Simulation summary

When F on O's site in Sr2BiScO6 [P21/c] (site 4e at 0.18 0.02 0.25, in the growth that favours it most) is calculated with r2SCAN with HSE06 band edges (remark: further charges may be stable), the defect formation energy ΔHD,q (q = +1, EF = EV) is -1.46 eV.

We ran r2SCAN with HSE06 band edges on interstitial H in 2H-SiC [P63mc] (in the growth that favours it most) and found that its defect formation energy ΔHD,q (q = +1, EF = EV) is 1.42 eV, its defect formation energy ΔHD,q (q = 0, EF = EV) is 3.71 eV and its defect formation energy ΔHD,q (q = -1, EF = EV) is 5.00 eV.

When V_{Cu} in Cu2BaSe2 [Pnma, #62] (site 4c at 0.06 0.25 0.89, in the growth that favours it most) is calculated with r2SCAN with HSE06 band edges, the defect formation energy ΔHD,q (q = 0, EF = EV) is 0.41 eV and the defect formation energy ΔHD,q (q = -1, EF = EV) is 0.43 eV.

When Te_{Zn} in defect chalcopyrite zinc gallium telluride (in the growth that favours it most) is calculated with r2SCAN+rVV10 with HSE06 band edges, the defect formation energy ΔHD,q (q = +2, EF = EV) is 0.92 eV, the defect formation energy ΔHD,q (q = +1, EF = EV) is 0.99 eV, the defect formation energy ΔHD,q (q = 0, EF = EV) is 1.50 eV, the defect formation energy ΔHD,q (q = -1, EF = EV) is 2.71 eV and the defect formation energy ΔHD,q (q = -2, EF = EV) is 4.16 eV.

We ran r2SCAN with HSE06 band edges on H_{i} in AlGeO3 [P-31m, #162] (in the growth that favours it most) and found that its defect formation energy ΔHD,q (q = +1, EF = EV) is -1.19 eV and its defect formation energy ΔHD,q (q = -1, EF = EV) is 6.00 eV.

When N_{O} in tin(IV) sulfite (Sn(SO3)2) [P2_1/c, #14] (site 4e at 0.37 0.65 0.58, in the growth that favours it most) is calculated with r2SCAN with HSE06 band edges, the defect formation energy ΔHD,q (q = +1, EF = EV) is 2.00 eV, the defect formation energy ΔHD,q (q = 0, EF = EV) is 2.90 eV and the defect formation energy ΔHD,q (q = -1, EF = EV) is 5.42 eV.

We ran r2SCAN with HSE06 band edges on V_{Ca} in AlCa3P3 [Pnma, #62] (site 4c at 0.35 0.25 0.0, in the growth that favours it most) and found that its defect formation energy ΔHD,q (q = -1, EF = EV) is 3.09 eV and its defect formation energy ΔHD,q (q = -2, EF = EV) is 3.59 eV.

We ran r2SCAN+rVV10 with HSE06 band edges on Se_{As} in Sr3As4 [Fdd2, #43] (site 16b at 0.09 0.33 0.48, in the growth that favours it most) and found that its defect formation energy ΔHD,q (q = +1, EF = EV) is 0.59 eV and its defect formation energy ΔHD,q (q = -1, EF = EV) is 1.72 eV.

When Cd_{Hg} in Cd2HgO3 [R-3m, #166] (in equilibrium with the phases into which the crystal would decompose) is calculated with r2SCAN with HSE06 band edges, the defect formation energy ΔHD,q (q = 0, EF = EV) is 1.06 eV.

We ran r2SCAN with HSE06 band edges on Si_{i} in cadmium silicon phosphide (CdSiP2) [I-42d, #122] (in the growth that favours it most) (remark: further charges may be stable) and found that its defect formation energy ΔHD,q (q = +4, EF = EV) is 1.51 eV, its defect formation energy ΔHD,q (q = +3, EF = EV) is 1.57 eV, its defect formation energy ΔHD,q (q = +2, EF = EV) is 1.89 eV, its defect formation energy ΔHD,q (q = +1, EF = EV) is 3.24 eV and its defect formation energy ΔHD,q (q = 0, EF = EV) is 3.99 eV.

When Cl on O's site in AuSbO3 [C2/m] (site 4i at 0.45 0 0.68, in equilibrium with the phases into which the crystal would decompose) is calculated with r2SCAN with HSE06 band edges (remark: further charges may be stable; The perfect crystal gains by a distortion that a defect or a carrier set off in another calculation, so it is probably unstable at 0 K, and these numbers are for the undistorted form), the defect formation energy ΔHD,q (q = 0, EF = EV) is 2.96 eV.

When Ge on Zn's site in LiNbO3-type ZnGeO3 [R3c] (in the growth that favours it most) is calculated with r2SCAN with HSE06 band edges (remark: further charges may be stable), the defect formation energy ΔHD,q (q = +2, EF = EV) is -5.21 eV.